{"formula": "RuUB4 (010) surface", "sg": "Cmmm, no. 65", "case": "14.0 Å thick film", "xc": "r²SCAN", "work function [eV]": 3.12}
{"formula": "Al3Co2Rh", "sg": "P4/mmm, no. 123", "xc": "BEEF-vdW", "magnetic moment [μB/atom]": 0.05}